{"compound": "tetragonal Ti5Ru", "space_group": "P4/mmm", "system": "(110) surface, t_film = 4.3 Å", "method": "DFT-PBEsol", "electronic density of states near the Fermi level (within about 0.2 eV) [states/eV per atom]": 1.286}
{"compound": "rhombohedral Sc4Pt2Ag", "space_group": "R-3m", "method": "DFT (LDA)", "electronic density of states near the Fermi level (within about 0.2 eV) [states/eV per atom]": 0.852}
{"compound": "karelianite (V2O3)", "system": "(11-20) surface, t_film = 7.2 Å", "method": "r2SCAN+D3(BJ)", "electronic density of states near the Fermi level (within about 0.2 eV) [states/eV per atom]": 0.415, "spin polarization around the Fermi energy [%]": 100, "largest local spin magnetic moment μ_spin [Bohr magnetons]": 1.794}
{"compound": "monoclinic CaSc2Zn9", "space_group": "C2/m", "system": "(100) surface, t_film = 8.5 Å", "method": "DFT-HSE06", "electronic density of states near the Fermi level (within about 0.2 eV) [states/eV per atom]": 0.520}
{"compound": "rhombohedral PtNi3", "space_group": "R-3m", "system": "(11-20) surface, t_film = 7.8 Å", "method": "DFT (LDA)", "electronic density of states near the Fermi level (within about 0.2 eV) [states/eV per atom]": 1.847, "spin polarization around the Fermi energy [%]": -72.40, "largest local spin magnetic moment μ_spin [Bohr magnetons]": 0.809}
{"compound": "tetragonal IrRhGe4", "space_group": "I4_1/amd", "system": "(110) surface, t_film = 4.2 Å", "method": "r2SCAN+SOC", "electronic density of states near the Fermi level (within about 0.2 eV) [states/eV per atom]": 0.449}
{"compound": "trigonal Hf2S", "space_group": "P-3m1", "method": "HISS+SOC", "electronic density of states near the Fermi level (within about 0.2 eV) [states/eV per atom]": 0.203, "Fermi velocity averaged over the Fermi surface [10⁵ m/s]": 6.495}
{"compound": "tetragonal Ca2PtAu", "space_group": "P4/mmm", "system": "(110) surface, t_film = 12.4 Å", "method": "DFT-r2SCAN", "remark": "doubtful", "electronic density of states near the Fermi level (within about 0.2 eV) [states/eV per atom]": 0.433}